Calculated properties

formula & space group & system & functional & remark & result \\
\hline
AuAgPd$_{2}$In$_{2}$ & P3m1, trigonal & +1% isotropic strain within the (0001) plane & r2SCAN meta-GGA & doubtful & strain energy per atom 2.681 meV/atom \\
Mg$_{2}$Ni$_{2}$Si$_{3}$ & C2/m, monoclinic & 2 GPa & r2SCAN meta-GGA & - & DOS within ~0.2 eV of E$_{F}$ 0.275 states/eV per atom \\
GeC & P3m1, trigonal & - & r²SCAN+rVV10 & - & average volume per atom 12.7 Å³/atom \\
NbNiPt & Pma2, orthorhombic & - & TPSS & - & net magnetization 0.18 Bohr magnetons per atom \\